Simulation summary

a silicon dangling bond back-bonded to three oxygen atoms near the interface of SiO₂ with Si₀.₇₅Ge₀.₂₅(110) coherently strained to Si (4.3 Å into the amorphous SiO2 from interface 2, total charge 0, reaction: Si-H + NH3 → Si-NH2 + H2) was studied in HSE06 (remark: one path at one site in one model; an end point may not be fully relaxed; may include a change elsewhere in the stack; the path dips below its start; the reactants have a lower arrangement; not checked against measurements), where its E(initial) w.r.t. isolated passivated site (q = 0) + gas-phase NH₃ equals 0.85 eV.